First-principles data

With r2SCAN+rVV10, we obtain for KNaIn$_{2}$Te$_{4}$ [I422] a net magnetic moment μ of 0.00 μB/atom.
With r2SCAN+rVV10, we obtain for CoMnO(PO4) [C2/c] a net magnetic moment μ of 0.00 μB/atom.
Calculations on Ca6YPt3 [P63mc] with GGA-PBE yield a net magnetic moment μ of 0.00 μB/atom.
With r²SCAN, we obtain for FeRhF$_{6}$ [Fm$\bar{3}$m] a net magnetic moment μ of 0.00 μB/atom.
Calculations on MgIrGe [Pnma] with r²SCAN yield a net magnetic moment μ of 0.00 μB/atom.
With r2SCAN+rVV10, we obtain for Ta$_{4}$SiSb$_{2}$I$_{2}$ [C2/m] a net magnetic moment μ of 0.00 μB/atom.
Calculations on NbRe2 [I4/mmm] with r²SCAN yield a net magnetic moment μ of 0.00 μB/atom.
With r2SCAN+rVV10, we obtain for ScCrN$_{2}$ [Fmmm] a net magnetic moment μ of 0.00 μB/atom.
With r²SCAN, we obtain for RbLu2OF5 [Pm] a net magnetic moment μ of 0.00 μB/atom.
Calculations on Mn$_{2}$Tc$_{3}$O$_{8}$ [C2/m] with r2SCAN+U (remark: the magnetic order is undecided) yield a net magnetic moment μ of 0.00 μB/atom.
With r2SCAN+U, we obtain for CoFeO(PO4) [Pnma] a net magnetic moment μ of 0.00 μB/atom.
Calculations on ZrReOs [Cmcm] with r²SCAN yield a net magnetic moment μ of 0.00 μB/atom.
Calculations on Ba$_{3}$MgPa$_{2}$O$_{9}$ [Cm] with r²SCAN yield a net magnetic moment μ of 0.00 μB/atom.
Calculations on AgGdSe2 [I41md] with r²SCAN yield a net magnetic moment μ of 0.00 μB/atom.
Calculations on Li$_{2}$SrAs$_{2}$ [I4/mmm] with GGA-PBE yield a net magnetic moment μ of 0.00 μB/atom.
With r²SCAN, we obtain for ThZrMn$_{4}$ [Cmc2$_{1}$] a net magnetic moment μ of 0.99 μB/atom.
Calculations on tetradymite-type Sb2Te2Se [R-3m] with r2SCAN+rVV10 yield a net magnetic moment μ of 0.00 μB/atom.
With r²SCAN, we obtain for LaPt$_{2}$Be$_{2}$ [Fddd] a net magnetic moment μ of 0.00 μB/atom.
Calculations on Tl$_{2}$ZnCrF$_{6}$ [P4/mmm] with r2SCAN+U yield a net magnetic moment μ of 0.00 μB/atom.
With r²SCAN, we obtain for Cs$_{2}$BaPuO$_{6}$ [Fm$\bar{3}$m] a net magnetic moment μ of 0.00 μB/atom.
With r2SCAN+rVV10, we obtain for LiCu$_{3}$TiS$_{4}$ [Fmm2] a net magnetic moment μ of 0.00 μB/atom.
With r2SCAN+rVV10, we obtain for InGaS$_{3}$ [Cmc2$_{1}$] a net magnetic moment μ of 0.00 μB/atom.
With r2SCAN+rVV10, we obtain for Li$_{3}$B$_{2}$Cl$_{9}$ [C2] a net magnetic moment μ of 0.00 μB/atom.
Calculations on Cs$_{2}$CaH$_{4}$ [I4/mmm] with r2SCAN+rVV10 yield a net magnetic moment μ of 0.00 μB/atom.
Calculations on LiBa$_{4}$N$_{3}$ [R3m] with rev-vdW-DF2 yield a net magnetic moment μ of 0.00 μB/atom.
Calculations on NaMnBi [P4/nmm] with r2SCAN+rVV10 yield a net magnetic moment μ of 0.00 μB/atom.
With r²SCAN, we obtain for SrFe$_{2}$O$_{4}$ [Cmcm] a net magnetic moment μ of 0.00 μB/atom.
Calculations on Li$_{5}$Ca$_{3}$MnN$_{6}$ [Pnma] with r²SCAN yield a net magnetic moment μ of 0.00 μB/atom.
With r²SCAN, we obtain for K$_{2}$CrIr$_{3}$P$_{4}$ [C222] a net magnetic moment μ of 0.00 μB/atom.
Calculations on β-MgH$_{2}$ [Pa$\bar{3}$] with r²SCAN yield a net magnetic moment μ of 0.00 μB/atom.
With r2SCAN+U, we obtain for NiSnF$_{6}$ [R$\bar{3}$] a net magnetic moment μ of 0.00 μB/atom.
Calculations on ZrCrRh$_{6}$C [F$\bar{4}$3m] with GGA-PBE yield a net magnetic moment μ of 0.25 μB/atom.